Computed values

- amorphous In2O3, O atom (bonded to 4 In; 2.75 Å from the defect) at interstitial H (charge +1; as a hydroxyl; nearest metals In at 2.5 Å, In at 2.5 Å, In at 2.7 Å, In at 2.8 Å and In at 2.9 Å): LAK on r2SCAN geometries (remark: such values missed their lab check; a learned potential made the glass) quadrupole coupling C_Q of ¹⁷O -1.96 MHz
- Si3H8_ad → SiH3SiH2SiH2_ad + H_ad on IrSi (011) (Si-terminated, axes b < a < c): harmonic transition-state theory on optB88-vdW//rev-vdW-DF2 (remark: the same calculation in rev-vdW-DF2 missed its lab check on barriers; an adsorbate has partly split; it probably has a faster way to split; no saddle was found on the path) log10 of the backward rate constant in s⁻¹ (300 °C, per site at unit coverages) -1.0
- wurtzite AlN alloyed with Mg and Zr at 16.7% and 16.7% of the cation sites, respectively, (0001) film at +1% biaxial strain, one quasi-random Al32Mg8Zr8N48 cell: r2SCAN+rVV10 mean Born effective charge of N (perpendicular to c) -2.69 e, mean Born effective charge of N (along c) -2.89 e
- CoSi2 (cobalt disilicide) (Fm-3m), fluorite-type structure, under a constant hydrostatic pressure of 4 GPa, in tension along [100], other stresses relaxed, stress and strain counted from the hydrostatic state: r²SCAN (remark: run without spin, though a magnetic state lies lower at the highest stress; past the first instability in r2SCAN) volume change (at 45% tensile strain) 18.7 %, volume change (at 47.5% tensile strain) 20.2 %, volume change (at 50% tensile strain) 21.7 %, volume change (at 52.5% tensile strain) 23.2 %, volume change (at 55% tensile strain) 24.8 %, volume change (at 57.5% tensile strain) 26.4 %
- O vacancy near the nitrided SiO2/4H-SiC interface (polar faces), 1.5 Å into the amorphous SiO2 from interface 2, the C face, (000-1), of 4H-SiC against nitrided SiO2, at a site bonded to 2 Si, Fermi level at the VBM of 4H-SiC, against O2 molecules: r²SCAN (remark: one site in one model; not checked against measurements) formation energy (charge +2) 5.45 eV, formation energy (charge +1) 5.70 eV, formation energy (charge 0) 5.87 eV
- Si-terminated HfSi(210) (lattice parameters b < c < a) covered with atomic chlorine, 1.07 nm² cell: r2SCAN+rVV10//rev-vdW-DF2 (remark: not checked against measurements; at best metastable in rev-vdW-DF2) mean formation energy per adsorbate (11.2 per nm², against Cl2(g)) -1.93 eV, mean formation energy per adsorbate (12.2 per nm², against Cl2(g)) -1.80 eV
- CH2CCH2 + O → CH2CCH + OH reaction with all species adsorbed on Ru(0001): harmonic transition-state theory on rev-vdW-DF2 (remark: this method missed its lab check on barriers) log10 of the forward rate constant in s⁻¹ (200 °C, per site at unit coverages) -1.1, log10 of the forward rate constant in s⁻¹ (300 °C, per site at unit coverages) 1.4, log10 of the forward rate constant in s⁻¹ (400 °C, per site at unit coverages) 3.1, log10 of the backward rate constant in s⁻¹ (300 °C, per site at unit coverages) 2.8
- hexafluorobutadiene adsorbed on bare monoclinic ZrO2(-111), coverage 0.75 per nm², intact: r2SCAN+rVV10 (remark: at best metastable, as a reacted form is lower in r2SCAN+rVV10) shortest bond from adsorbate F to surface Zr 2.51 Å, shortest bond from adsorbate C to surface Zr 2.46 Å, shortest bond from adsorbate C to surface O 1.33 Å, largest change in C-C bond length on adsorption 0.188 Å, largest change in C-F bond length on adsorption 0.139 Å
- Ge- and Ti-codoped o-ZrO2 (Pca2₁), Ge at 3.12% and Ti at 3.12% of the cation sublattice, stress-free, one quasi-random Zr30GeTiO64 cell, single domain, axis 1 the long one and 3 along the polarization as counted from fluorite: HSE (remark: not checked against measurements) piezoelectric constant e33 -1.69 C/m², piezoelectric constant e31 -2.87 C/m², piezoelectric constant e32 -2.09 C/m², piezoelectric constant e15 -0.54 C/m², piezoelectric constant e24 0.79 C/m²
- Se-site Sn in free-standing 2H-WSe2 single layer: dielectric-dependent range-separated hybrid r2SCAN (remark: such values missed their lab check) transition level above valence band (+1/0) 0.44 eV, transition level below conduction band (+1/0) 2.14 eV, transition level relative to the vacuum level (+1/0) -5.33 eV, transition level above valence band (0/-1) 1.54 eV, transition level below conduction band (0/-1) 1.03 eV, transition level relative to the vacuum level (0/-1) -4.22 eV
- amorphous SiO2 slab terminated with OH at an areal density of 4.1 nm⁻², etch step (*O)2SiF2 + Cl2(g) → (*O)SiClF2 + *OCl (Cl2 breaking the Si-O back bond; once the site has reacted with 1 HF), at the Si that starts bonded to F at 1.57, F at 1.58, O at 1.61 and O at 1.61 Å, whose 1.61 Å bond breaks, 1.45 nm² cell: r2SCAN+rVV10 (remark: not checked against measurements; one patch of a glass that a learned potential made; one site of one small amorphous model; the surface is metastable, as it has a lower form) adsorption energy before reaction (negative if bound) -0.36 eV, reaction energy (from the separated reactants to the product) 0.95 eV, reaction energy (from the separated reactants to the product, at the best site found) 0.69 eV
- *Ir(CH3)(CO)3 + *H → *Ir(CO)3 + *CH4 on the mixed Al/Ir-terminated IrAl(110) surface: harmonic transition-state theory on r2SCAN+rVV10//rev-vdW-DF2 (remark: the same calculation in rev-vdW-DF2 missed its lab check on barriers) log10 of the forward rate constant in s⁻¹ (200 °C, per site at unit coverages) 1.0, log10 of the forward rate constant in s⁻¹ (300 °C, per site at unit coverages) 3.1, log10 of the forward rate constant in s⁻¹ (400 °C, per site at unit coverages) 4.6, log10 of the backward rate constant in s⁻¹ (300 °C, per site at unit coverages) 1.9
- bulk SiGe (F-43m) in which 1.56% of the silicon sites are occupied by antimony (impurity density 3.7×10²⁰ cm⁻³), ordered alloy, periodic array of neutral dopants, at the undoped r2SCAN lattice, no spin-orbit coupling: r²SCAN (remark: not checked against measurements) shift of the valence band edge on doping (aligned at the host's cores) -0.021 eV, spectral weight kept by the valence band edge 99 %, share of the valence band edge on Sb 1.2 %, shift of the conduction band edge on doping (aligned at the host's cores) -0.032 eV, spectral weight kept by the conduction band edge 99 %, share of the conduction band edge on Sb 2.8 %
- a-InGaZnO (In:Ga:Zn = 10:1:1), In atom (neighbours O at 2.06, 2.12, 2.13, 2.17 and 2.51 Å; nearest metal In at 3.12 Å; 2.24 Å from the defect) at an O vacancy (charge +2; the missing O was bonded to 4 In; nearest metals In at 2.2 Å, In at 2.5 Å, In at 2.6 Å, In at 2.6 Å and In at 3.7 Å): r2SCAN ΔSCF (remark: not checked against measurements; a learned potential made the glass; without the cell's charged background, about 0.2 eV higher per unit of positive charge) core-level In 3d binding-energy shift (relative to its element's mean in the defect-free film) 0.56 eV
- the reaction Si3H8* → SiH3SiHSiH3* + H* on Si-terminated hexagonal MoSi2(10-11): harmonic transition-state theory on optB88-vdW//rev-vdW-DF2 (remark: the same calculation in rev-vdW-DF2 missed its lab check on barriers; the saddle is mainly another motion than the bond's breaking) log10 of the forward rate constant in s⁻¹ (200 °C) 10.1, log10 of the forward rate constant in s⁻¹ (300 °C) 10.5, log10 of the forward rate constant in s⁻¹ (400 °C) 10.8, log10 of the backward rate constant in s⁻¹ (300 °C, per site at unit coverages) 2.5, log10 of the reaction probability per collision from the gas (300 °C) -0.7
- aqueous hydrolysis of the Si-N bond of Si(NH2)3-NHSiH3 (Si3N4 cluster model) assisted by ethylenediamine (EDA), 3 further explicit waters, etchant at 1 mol/L, an alternative to the lowest path found, associative path: ωB97M-V/C-PCM//B3LYP-D4 (remark: this method missed its lab check; ωB97M-V's Si-N barriers are far below those from measured etch rates) Gibbs energy barrier at 25 °C (largest rise from the reactants or any minimum reached first) 79.6 kJ/mol